First-principles data

Li4NH [I41/a], (001) surface, 12.3 Å film by rSCAN -> EA 1.37 eV
trigonal SbI3, 2D sheet, 3-layer by r2SCAN+rVV10 -> EA 3.91 eV
Ga2SeS, 2D sheet by PW91 (remark: doubtful) -> EA 3.39 eV
alpha-quartz SiO2 [P3121], (0001) surface, 5.5 Å film by HSE06@PBE -> EA 4.21 eV [observed: SiO2 (amorphous): electron affinity 0.9 eV (298 K)]
cinnabar-type HgTe(10-10), film thickness 11.0 Å by HSE06@PBE -> EA 4.06 eV [observed: HgTe (F-43m): electron affinity 5.5 eV]
SnSiGe2(11-20) [R3m, #160], H-passivated thin film, t = 8.2 Å by DFT (PBE) -> EA 3.47 eV
InP, film, in (110) orientation,, approximately 8 Å thick by r2SCAN meta-GGA -> EA 3.90 eV
YAlO3 [R-3c], (11-20) surface, 7.9 Å film by DFT (PBEsol) -> EA 2.49 eV
ferroelectric orthorhombic HfO2(100), film thickness 5.2 Å by DFT (PBEsol) -> EA 3.28 eV [observed: HfO2 (phase not stated): electron affinity 2.7 eV]
Mg3P2 [P-3m1], (11-20) surface, 6.2 Å film by HSE06@PBE -> EA 3.69 eV
cubic SrF2(110), film thickness 14.3 Å by DFT (PBE) -> EA 0.92 eV
Ta2MgO6(001) [P42/mnm, #136], film thickness 18.4 Å by MS2 -> EA 4.75 eV
PtSnSeS3, 2D sheet by PBE0@PBE -> EA 4.22 eV
AlGa2PAs2(010) [Imm2, #44], film thickness 17.8 Å by DFT (PBEsol) -> EA 4.35 eV
BiSr4Sb(100) [I4mm, #107], film thickness 5.0 Å by vdW-DF-cx -> EA 0.52 eV
SnCaO3(001) [Pnma, #62], film thickness 5.6 Å by DFT (PBE) -> EA 3.48 eV
HfMgN2(110) [I-42d, #122], film thickness 8.6 Å by optB88-vdW -> EA 2.56 eV
Al2PAs [R3m], (11-20) surface, 7.9 Å film by DFT (PBE) -> EA 4.27 eV
GeSiO4(001) [P21, #4], film thickness 7.0 Å by HSE06@PBE -> EA 4.62 eV
In3AlP4 [P3m1], (11-20) surface, 4.1 Å film by DFT (PBEsol) -> EA 3.70 eV
Rh2S3 [R-3c], (0001) surface, 7.9 Å film by DFT (PBE) -> EA 4.90 eV
CdS(10-10) [P63mc, #186], film thickness 7.3 Å by HSE06 hybrid DFT -> EA 4.09 eV [observed: CdS (wurtzite, P63mc): electron affinity 4.73 eV]
Al2NP(11-20) [R3m, #160], film thickness 5.2 Å by rSCAN -> EA 4.36 eV
B4N3P(010) [Cm, #8], film thickness 5.4 Å by HSE06@PBE -> EA 2.58 eV